| crystal | space group | method | remark | energy of mixing from Ru4Ga and Ru4Al in the I4/m structure [meV/atom] |
|---|---|---|---|---|
| Ru₁₂Al₂Ga | I4/m | LDA | doubtful: it includes the strain energy of another functional's geometry | -1.231 |